DFT results

PBEsol predicts that MnCo₃Ni₆ in P2₁/m has a density of states within about 0.4 eV of the Fermi level of 1.157 states/eV per atom, a spin polarisation near the Fermi level of -47.29 % and a largest spin moment on one atom of 2.996 μB. HSEsol predicts that AuSbTe₂ in Cmmm has a density of states within about 0.4 eV of the Fermi level of 0.400 states/eV per atom. r²SCAN predicts that Mg₅Au₆Ga in C2/m (remark: doubtful) has a density of states within about 0.4 eV of the Fermi level of 0.312 states/eV per atom. r²SCAN predicts that a neutral Co antisite on the vanadium site in V₆RhCo in Pm-3 (cell size N_atoms = 32) has a density of states within about 0.4 eV of the Fermi level of 0.980 states/eV per atom. r2SCAN+SOC predicts that a Mg-for-Ag substitution (13-fold site) in Ag₄CuIn in P4/mmm (site fraction 1/16) (remark: doubtful) has a density of states within about 0.4 eV of the Fermi level of 0.301 states/eV per atom. PBEsol predicts that Mn3Pd12Sb in P4/mmm has a density of states within about 0.4 eV of the Fermi level of 0.826 states/eV per atom, a spin polarisation near the Fermi level of 14.81 % and a largest spin moment on one atom of 3.937 μB. SG4 gives YZr₃Al₈ in R3m a density of states within about 0.4 eV of the Fermi level of 0.403 states/eV per atom. r²SCAN gives Si substituting for C in Ti3AlC in Pm-3m (1 in 8) a density of states within about 0.4 eV of the Fermi level of 0.691 states/eV per atom. HSE06 gives Au substituting for Cu in Sc3Cu3SiGe2 in P31m (1 in 9) a density of states within about 0.4 eV of the Fermi level of 0.131 states/eV per atom. HSE06+D3(BJ) predicts that a Hf-for-Zr substitution in ZrTe₃ in P2₁/m (site fraction 1/8) (remark: doubtful) has a density of states within about 0.4 eV of the Fermi level of 0.226 states/eV per atom. HISS predicts that Ga substituting for Ti in ZrTiSe4 in P2/m (1 in 4) has a density of states within about 0.4 eV of the Fermi level of 0.208 states/eV per atom. HSE06 gives a neutral La vacancy defect in MgLa₂Ni₄Sb₃ in P-4m2 (cell size N_atoms = 30) a density of states within about 0.4 eV of the Fermi level of 0.392 states/eV per atom. r2SCAN-L gives Ti3Pd5 in P4/mmm a density of states within about 0.4 eV of the Fermi level of 0.773 states/eV per atom. HSE06 predicts that neutral interstitial Ti in TiMo₃Te₈ in P-6m2 (cell size N_atoms = 36) has a density of states within about 0.4 eV of the Fermi level of 0.137 states/eV per atom. v2-sregTM predicts that a neutral Si vacancy defect (next to 8 Ni and 1 Pt) in PtNi₃Si₂ in P4mm (cell size N_atoms = 24) has a density of states within about 0.4 eV of the Fermi level of 0.485 states/eV per atom. optB86b-vdW predicts that VIr₃ in Pm-3m has a density of states within about 0.4 eV of the Fermi level of 0.677 states/eV per atom. MS1 predicts that W₂Mo₈Cr in C2/m has a density of states within about 0.4 eV of the Fermi level of 0.597 states/eV per atom. MS1 gives a Si-for-Al substitution (site 2 of 5) in MgLa₂Al₇ in P-4m2 (site fraction 1/28) a density of states within about 0.4 eV of the Fermi level of 0.443 states/eV per atom. r2SCAN+D3(BJ)-ATM gives Bi substituting for Se (site 3 of 4) in Hf3TiSe4Te4 in P3m1 (1 in 12) a density of states within about 0.4 eV of the Fermi level of 0.336 states/eV per atom. r²SCAN gives Nb2MoZn in P4/mmm a density of states within about 0.4 eV of the Fermi level of 0.532 states/eV per atom. r²SCAN gives a neutral H interstitial defect in Sc₄AgZn₅ in P4/mmm (cell size N_atoms = 40) a density of states within about 0.4 eV of the Fermi level of 0.574 states/eV per atom. PBEsol predicts that Hf₂Nb₁₆C₁₅ in P1 (widely separated impurity pair) has a density of states within about 0.4 eV of the Fermi level of 0.306 states/eV per atom. optB88-vdW predicts that a Sn-for-Sb substitution in Heusler MgPd₂Sb (site fraction 1/8) has a density of states within about 0.4 eV of the Fermi level of 0.323 states/eV per atom. HSE06 predicts that Zr5NiSb3 in P63/mcm has a density of states within about 0.4 eV of the Fermi level of 0.510 states/eV per atom. LDA predicts that LaMn2BSi2 in P4/mmm has a density of states within about 0.4 eV of the Fermi level of 0.701 states/eV per atom, a spin polarisation near the Fermi level of -11.62 % and a largest spin moment on one atom of 0.432 μB. WC predicts that a Pd-for-Al substitution in beta1-Cu₃Al (site fraction 1/8) has a density of states within about 0.4 eV of the Fermi level of 0.273 states/eV per atom. PBEsol gives a neutral Pd vacancy (site 6 of 7) in Pt3Pd13 in Amm2 (32-atom cell) a density of states within about 0.4 eV of the Fermi level of 1.606 states/eV per atom. r²SCAN predicts that a neutral Cd vacancy defect in Yb₂CdS₄ in I4₁/amd (cell size N_atoms = 28) (remark: doubtful: the average over energy may be far from the value at the Fermi level itself, and can even change the other way) has a density of states within about 0.4 eV of the Fermi level of 2.790 states/eV per atom. r2SCAN+SOC predicts that a Ta-for-Pt substitution in Pt₂B in P6₃/mmc (site fraction 1/16) has a density of states within about 0.4 eV of the Fermi level of 0.467 states/eV per atom. LDA gives a neutral O vacancy defect (site 1 of 3) in WTi₃O₈ in Immm (cell size N_atoms = 36) a density of states within about 0.4 eV of the Fermi level of 0.577 states/eV per atom, a spin polarisation near the Fermi level of 1.63 %, a net spin moment of the cell of 0.688 μB and a largest spin moment on one atom of 0.128 μB. MS-B86bl predicts that Pd₃B₂ in R-3c has a density of states within about 0.4 eV of the Fermi level of 0.159 states/eV per atom. WC predicts that delta-FeAl₃Si₂ in Pbcn has a density of states within about 0.4 eV of the Fermi level of 0.258 states/eV per atom.